{"formula": "a single Ru adatom on Mo(110) under 1.5% of biaxial compression", "xc": "r2SCAN+rVV10", "distance to the nearest Mo atom (at its lowest site) [Å]": 2.37, "height above the clean surface's outermost atom (at its lowest site) [Å]": 1.81, "Bader charge (at its lowest site) [e]": -0.60, "magnitude of its Hirshfeld spin moment (at its lowest site) [μB]": 0.00}